Within PBEsol, trigonal CdHgS$_{2}$ (P3m1, No. 156) (at a pressure of 4 GPa) is found to have a change in volume of -5.561 %. α-MoB$_{2}$ (P6/mmm, No. 191) (at a pressure of 16 GPa) was studied in PBEsol, where its change in volume equals -4.466 %. Within PBEsol, rhombohedral GeTe (at a pressure of 3 GPa) is found to have a change in volume of -5.514 %. Within r2SCAN, 3R-LaCuO$_{2}$ (at a pressure of 8 GPa) is found to have a change in volume of -6.269 %. Ruddlesden-Popper Ba$_{2}$SnO$_{4}$ (I4/mmm, No. 139) (at a pressure of 1.5 GPa) was studied in PBEsol, where its change in volume equals -1.305 %. Within PBEsol, hexagonal GaN (at a pressure of 4 GPa) is found to have a change in volume of -2.003 %. Within PBEsol, AlB2-type ZrB2 (P6/mmm) (at 10 GPa) is found to have a change in volume of -3.651 %. δ′-NbN (P6$_{3}$/mmc, No. 194) (at a pressure of 8 GPa) was studied in PBEsol, where its change in volume equals -2.209 %.